Simulation summary

Task: estimate the r²SCAN+D3(BJ) result for a Br_S center (site 4 of 4) in TaWS4 in P-3m1 (1/24 substitution).
Answer: density of states within about 0.4 eV of the Fermi level 0.297 states/eV per atom

Task: estimate the PBE result for nickel monoaluminide in R-3m.
Answer: density of states within about 0.4 eV of the Fermi level 0.440 states/eV per atom, Drude plasma energy (mean over directions) 7.161 eV, Drude plasma energy (in the basal plane) 7.167 eV, Drude plasma energy (along c) 7.149 eV, resistivity times mean free path, ρλ (mean over directions) 7.350 10⁻¹⁶ Ω m² and resistivity times mean free path, ρλ (in the basal plane) 7.345 10⁻¹⁶ Ω m²

Q: What does LDA give for Ti2TaMoC4 in Cm?
A: The density of states within about 0.4 eV of the Fermi level is 0.366 states/eV per atom.

Q: What does PBE give for Zr2CO in R-3m?
A: The density of states within about 0.4 eV of the Fermi level is 0.299 states/eV per atom.

Task: estimate the PBEsol result for a Pt_Pd center in ThCr2Si2-type BaPd2As2 (1/10 substitution).
Answer: density of states within about 0.4 eV of the Fermi level 0.483 states/eV per atom

Q: What does PBEsol give for HfZrN2 in P4/mmm (under -0.8% of biaxial strain in the (001) plane)?
A: The density of states within about 0.4 eV of the Fermi level is 0.295 states/eV per atom.

Task: estimate the rev-vdW-DF2 result for a Bi_Se center (next to 3 Zr) in ZrMoSe2Te2 in P3m1 (1/8 substitution).
Answer: density of states within about 0.4 eV of the Fermi level 0.487 states/eV per atom

Task: estimate the PBE result for a neutral Cu-on-Co antisite in CoCuAl2 in P4/mmm (32-atom cell).
Answer: density of states within about 0.4 eV of the Fermi level 0.383 states/eV per atom, spin polarisation near the Fermi level -3.95 % and largest spin moment on one atom 0.448 μB